MgAl₂Se₄ (I-42m) was studied in DFT (r2SCAN), where its lowest q = 0 optical phonon frequency ν_opt (minus sign if imaginary) equals 94.38 cm^-1, its average lattice thermal conductivity at room temperature equals 13.03 W/m-K, its phonon thermal conductivity κ_ph in the plane normal to c at room temperature equals 15.66 W/m-K, its c-axis lattice thermal conductivity at room temperature equals 7.781 W/m-K and its lattice thermal conductivity (κ_xx + κ_yy + κ_zz)/3 at room temperature with one isotope per element equals 13.79 W/m-K.
ordered Mg₀.₇₅Cd₀.₂₅S (P-43m) (-0.75% [001] uniaxial strain) was studied in DFT-PBEsol, where its lowest q = 0 optical phonon frequency ν_opt (minus sign if imaginary) equals 78.36 cm^-1, its average lattice thermal conductivity at room temperature equals 10.25 W/m-K, its phonon thermal conductivity κ_ph in the plane normal to c at room temperature equals 10.27 W/m-K, its c-axis lattice thermal conductivity at room temperature equals 10.21 W/m-K and its lattice thermal conductivity (κ_xx + κ_yy + κ_zz)/3 at room temperature with one isotope per element equals 10.54 W/m-K.
Within DFT (r2SCAN), Cd₃SnSe₄ (I-42m) (-2% [100] uniaxial strain) is found to have a lowest q = 0 optical phonon frequency ν_opt (minus sign if imaginary) of 29.57 cm^-1.
Within DFT (r2SCAN), HgZnCdSe3 (Cc) is found to have a lowest q = 0 optical phonon frequency ν_opt (minus sign if imaginary) of 26.27 cm^-1.
chalcopyrite CuBS₂ ((100) in-plane biaxial strain of +2.25%) was studied in DFT-PBEsol, where its lowest q = 0 optical phonon frequency ν_opt (minus sign if imaginary) equals 101.0 cm^-1, its average ε_∞ equals 8.693 and its mean long-wavelength refractive index equals 2.948.
Within DFT-PBEsol, chalcopyrite copper indium sulfide (I-42d) (P = 1.5 GPa) is found to have a lowest q = 0 optical phonon frequency ν_opt (minus sign if imaginary) of 69.33 cm^-1.
Within DFT (r2SCAN), Sr₂GeSe₄ (P2₁/m) is found to have a lowest q = 0 optical phonon frequency ν_opt (minus sign if imaginary) of -44.13 cm^-1, an average ε_∞ of 5.374 and a mean long-wavelength refractive index of 2.318.
In₂AlGaSe₄ (I-42m) was studied in WC, where its lowest q = 0 optical phonon frequency ν_opt (minus sign if imaginary) equals 28.29 cm^-1.
Within rVV10, GeGa₄STe₆ (P-3m1) is found to have a lowest q = 0 optical phonon frequency ν_opt (minus sign if imaginary) of -167.0 cm^-1.
Within DFT-PBEsol, Ti4Pt4GeSi3 (I-42m) is found to have a lowest q = 0 optical phonon frequency ν_opt (minus sign if imaginary) of 109.3 cm^-1.
NiSi (nickel monosilicide) (Pmmn) was studied in DFT (r2SCAN), where its lowest q = 0 optical phonon frequency ν_opt (minus sign if imaginary) equals 185.6 cm^-1.
Within DFT-PBEsol, MgZrCu₄ (F-43m) is found to have a lowest q = 0 optical phonon frequency ν_opt (minus sign if imaginary) of 114.9 cm^-1.